DFT results

Within PBEsol on r2SCAN geometries, Mo impurity in W2C (#162) (rich limits from the elemental reference phases or the onset of spontaneous vacancy formation, neglecting secondary compound phases) (remark: the same calculation in r2SCAN missed its lab check) is found to have an equilibrium Ea for W-vacancy-assisted diffusion from the ground-state site, W-rich of 4.64 eV and an equilibrium activation energy for diffusion by the W vacancy mechanism, relative to its most stable site (C-rich limit) of 4.54 eV.

The reaction [C6H4N3]* + MoCl5 → Cl* + [C6H4N3]MoCl4 at a full inhibitor layer of benzotriazole (bound by benzotriazole + OH* → C6H4N3* + H2O; 3.6 per nm²) on a-Al2O3 with an OH site density of 7.2 sites/nm² (at a gas pressure of 10 Pa, in a 1.11 nm² simulation cell) was studied in transition-state theory on r2SCAN+rVV10 (remark: not checked against measurements; from a constrained structure, not a true saddle; one patch of a glass that a learned potential made; the slab has a lower form; with estimated vibrations), where its log10 of the net turnover frequency in s⁻¹ at 250 °C, neglecting competing reactions equals -19.8, its log10 of the net turnover frequency in s⁻¹ at 400 °C, neglecting competing reactions equals -15.9 and its log10 of the net turnover frequency in s⁻¹ at 550 °C, neglecting competing reactions equals -13.4.

Within PBEsol on HSE06 geometries, the nitrogen–phosphorus complex (N_i–P_Si) in 4H-SiC (4H polytype, charge +1, spin 1/2, on the quasi-cubic site of Si, about C1 symmetry, nucleus: Si with 4 C at 1.82 to 1.89 Å, 1.82 Å from the atom with the most spin) (remark: the isotropic part lacks core polarization) is found to have an isotropic hyperfine constant a(²⁹Si) of 23.0 MHz and an anisotropic HF interaction constant b for ²⁹Si (defined by A∥ = a + 2b) of 0.76 MHz.

Within r2SCAN, an O atom (of a hydroxyl; neighbours Ga at 1.88 Å (which has 4 O), Ga at 2.08 Å (5 O); H at 0.977 Å; 0.98 Å from the defect) at interstitial H (charge +1; as a hydroxyl; nearest metals Ga at 2.4 Å, Ga at 2.5 Å, Ga at 2.5 Å, Ga at 2.7 Å and Ga at 2.8 Å) in Ga2O3 (amorphous) (remark: not checked against measurements; a learned potential made the glass; without the cell's charged background, about 0.2 eV higher per unit of positive charge; with the core hole its sign may differ) is found to have an initial-state ΔBE(O 1s) vs. the O mean in the defect-free film of 0.35 eV and an initial-state contribution to the O 1s binding energy shift, referenced to the same atom with no defect present of 0.48 eV.

Within r2SCAN, (111) cleavage with Mg replacing Si atoms at the fracture plane in Si (#227) (magnesium sheet concentration 1.95/nm², equivalent to 1 in every 4 primitive planar cells, neutral supercell, split at an interlayer distance of 2.36 Å and then relaxed, Mg on the exposed face) (remark: may depend on the slab's thickness; may be a surface state) is found to have an E_vac − E_HOMO for the surface with Mg of 4.33 eV.

Within PBEsol (partly with r2SCAN force constants) + T-matrix and Boltzmann transport, arsenic on the phosphorus site (As_P) in cubic AlP (neutral charge state, defect density 1×10²⁰ cm⁻³) (remark: the same calculation in r2SCAN missed its lab check) is found to have a lattice thermal conductivity κL at 300 K in the mass-only approximation for defect scattering of 54.6 W/m·K and a lattice thermal conductivity κL at 300 K including only the force-constant perturbation of the defect of 81.0 W/m·K.

the gas-phase DEA reaction TeOF + e⁻ → TeF⁻ + O was studied in r2SCAN-D4//ωB97X-D3(BJ) (remark: not checked against measurements), where its minimum energy thermochemically required for the reaction at 0 K equals 2.08 eV.

Si-F bond cleavage in Si(SiH3)3-F (cluster model of halogen-etched Si) by aqueous OH⁻ (associative attack at 1 molar etchant, with 2 more water molecules included explicitly) was studied in r2SCAN-D4/SMD//B3LYP-D4 (remark: this method missed its lab check; the change with temperature is unreliable; rough, as its top isn't a saddle), where its log10 of the reaction rate per bond in 1/s from the Eyring equation at 80 °C with 1 M etchant equals 6.6.

solid W(C5H5)(CF3)(CO)3 (CF3 has SMILES F[C-](F)F) (molecular crystal, space group P1, 1 formula unit per primitive cell, hypothetical packing copied from the Mo analogue) was studied in r2SCAN+rVV10//rev-vdW-DF2 (remark: the same calculation in rev-vdW-DF2 missed its lab check on differences between like compounds), where its E_sub (no ZPE or thermal corrections) equals 108.8 kJ mol⁻¹ and its enthalpy change on sublimation at 298 K equals 103.9 kJ mol⁻¹.

the wet-etch step in which HF in water breaks the Si-O bond of the SiO2 cluster model Si(OH)2F-OSiH3 (associative attack at 1 molar etchant, with 3 more water molecules included explicitly) was studied in LC-ωPBE-D3(BJ)/SMD//B3LYP-D4 (remark: this method missed its lab check), where its Gibbs free energy barrier at 25 °C (largest rise from the reactants or any preceding minimum) equals 47.3 kJ mol⁻¹ and its log10 of the reaction rate per bond in 1/s from the Eyring equation at 25 °C with 1 M etchant equals 4.5.

Within r2SCAN+rVV10, polar orthorhombic (Pca21) Hf0.5Zr0.5O2 with Lu on 18.8% of the cation sites and compensating vacancies on 4.69% of the O sites (stress-free, one quasi-random Hf13Zr13Lu6O61 cell) (remark: the polar phase is strongly distorted) is found to have an O effective coordination number of 3.4 and a d_mean(O), bond length of 2.148 Å.

SiMe2(NMe2)2 adsorbed on bare rutile TiO2(110) (undissociated, 0.87 molecules/nm²) was studied in r2SCAN+rVV10, where its Bader net charge on the adsorbed molecule or its fragments equals 0.18 e and its VL shift upon adsorption equals -1.35 eV.

the gas-phase reaction BMe2(OH) → BMe(OH) + Me was studied in PBE0-D3(BJ), where its B-L bond length in the reactant (L = leaving ligand, bound through C) equals 1.575 Å, its total bond order to the leaving ligand (Wiberg-Mayer analysis) equals 1.00, its relaxed force constant of the dissociating bond equals 361 N/m, its Bader charge of the leaving ligand in the reactant equals -0.67 e and its unrelaxed electronic dissociation energy equals 483 kJ mol⁻¹.

the reaction CNH* → NH* + C* on Si-terminated Mo3Si(110) was studied in harmonic transition-state theory on r2SCAN+rVV10//rev-vdW-DF2 (remark: the same calculation in rev-vdW-DF2 missed its lab check on barriers), where its log10 of the forward rate constant in s⁻¹ at 200 °C equals -1.2, its log10 of the forward rate constant in s⁻¹ at 300 °C equals 0.9, its log10 of the forward rate constant in s⁻¹ at 400 °C equals 2.4 and its log10 kb (s⁻¹ per site, unit coverages) at 300 °C equals 2.6.

Within r2SCAN on r2SCAN+rVV10 geometries, a surface Ru atom (bonded to 9 Ru, and to O of the adsorbate; level with the adsorbate-free surface's top heavy atom) beside reacted MeCHO (split into C2H3O (on Ru) and H (on Ru)) on adsorbate-free Ru (0001) facet (coverage = 0.99/nm2) (remark: other products may be lower) is found to have a Bader effective charge of ruthenium in the ground state of 0.18 e and an atoms-in-molecules (AIM) charge on Ru with the core vacancy present and its charge counted of -0.11 e.

an O vacancy in a stack of amorphous ZrO2 between TiN(001) electrodes (9.4 Å from the electrode's outer plane at interface 2, in the amorphous ZrO2, at a site bonded to 4 Zr, 8.6×10¹³ per cm²) was studied in HSE06 (remark: one site in one model), where its number of electrons transferred from the defect to the electrode (Bader) equals 0.41 and its shortest Zr···Zr distance across the vacancy site equals 3.11 Å.

Si–N bond cleavage by aqueous OH⁻ in the silicon nitride cluster model Si(OH)3-NHSiH3 (associative attack at 1 molar etchant, with 3 more water molecules included explicitly) was studied in ωB97M-V/SMD//B3LYP-D4 (remark: this method missed its lab check), where its relative Gibbs energy of the post-reaction complex (25 °C, separated reactants as zero) equals -36.5 kJ mol⁻¹.

Within ωB97M-V//ωB97X-D3(BJ), gaseous MoO(NMe2)⁻ (triplet, anion of: (dimethylamido)oxomolybdenum) is found to have a ΔE_elec (quintet − triplet) of 0.28 eV.

Within r2SCAN, C54 TiSi2 with Cl substituted on Si sites at the (113) twin boundary (boundary solute density of one atom per 0.72 nm², a, b and c assigned from shortest to longest axis) (remark: not checked against measurements; the fracture surfaces are metastable) is found to have a solute-induced change in the work of separation per solute atom in the Rice-Wang model, lowest-energy site on either fracture surface (negative = embrittling) of -3.02 eV, a change in work of separation per unit area (solute at its most stable site on either fracture surface) of -0.68 J/m² and a segregation energy at the free surface for the solute in its preferred site on either fracture surface, zero at a substitutional site in bulk TiSi2 (negative = segregates) of -3.96 eV.

polar orthorhombic (Pca21) ZrO2 with Ba on 3.12% of the cation sites and compensating vacancies on 1.56% of the O sites ((001) film at -3% biaxial strain, one quasi-random Zr31BaO63 cell, uniform polarization reversal with the polar and spacer layers swapping roles) was studied in r2SCAN+rVV10 (remark: this method missed its lab check; real films switch at far lower fields), where its forward intrinsic coercive field (maximum-slope estimate from the switching path) equals 12.0 MV/cm and its intrinsic coercive field from the maximum slope of the switching path, backward equals 8.5 MV/cm.

Within transition-state theory on ωB97M-V//r2SCAN+rVV10, the reaction N-H* + Ru(EtCp)2 → N-Ru(EtCp)* + EtCpH (Ru(EtCp)2 = bis(ethylcyclopentadienyl)ruthenium) at a full inhibitor layer of dichlorodimethylsilane (bound by SiMe2Cl2 + H* → SiC2H6Cl* + HCl; 2.6 per nm²), less one molecule per cell, on amorphous Si3N4 with surface densities of 4.3 NH2 and 4.3 NH per nm² (at a gas pressure of 10 Pa, in a 1.16 nm² simulation cell) (remark: not checked against measurements; its edge-sharing tetrahedra may be unusually reactive; one patch of a glass that a learned potential made; the slab has a lower form; with estimated vibrations) is found to have an Arrhenius activation energy Ea with the adsorbed state as initial state, T = 250 °C of 3.13 eV, a common logarithm of the forward reaction rate coefficient (per second, from the adsorbed state) at 250 °C of -17.3, a log10 of the reverse rate constant in s⁻¹ at 250 °C of 3.3, an Ea for desorption of the gaseous product (Arrhenius, 250 °C) of 0.81 eV, a log10 of the desorption rate constant of the gaseous product in s⁻¹ at 250 °C of 10.6 and a lg of the reactive collision probability at the surface at 250 °C of -26.2.

Within detailed balance with unit sticking on optB88-vdW//rev-vdW-DF2, TiBr3 adsorbed on the Al-terminated Al3Ti(110) surface (remark: the same calculation in rev-vdW-DF2 missed its lab check on binding energies; the program warned about an electronic state) is found to have a log10(k_des/s⁻¹) at 200 °C of -10.3, a log10(k_des/s⁻¹) at 300 °C of -5.5 and a log10(k_des/s⁻¹) at 400 °C of -2.1.

The vacancy–boron complex (V_Ga–B_Ga) in GaN (charge -2, spin 1/2, about C1 symmetry, nucleus: Ga with 4 N at 1.92 to 2.00 Å, 3.26 Å from the atom with the most spin) was studied in r2SCAN on HSE06 geometries (remark: the isotropic part lacks core polarization; in a test radical the isotropic part was over 25% off the all-electron value), where its isotropic hyperfine parameter a(⁶⁹Ga) equals -6.44 MHz and its axial hyperfine coupling constant b of ⁶⁹Ga (with A∥ = a + 2b) equals 0.59 MHz.

the wet-etch step in which HBr in water breaks the Ge-Te bond of the GeTe cluster model GeH2(OH)-TeGeH3 (microsolvated by 3 additional H2O, c(preassociated etchant) = 1 mol/L, direct path without an adduct) was studied in LC-ωPBE-D3(BJ)/SMD//B3LYP-D4 (remark: this method missed its lab check; the change with temperature is unreliable; the vibrations don't confirm a saddle), where its log10 of the Eyring rate constant per bond (s⁻¹) at 80 °C and 1 M preassociated etchant equals 2.2.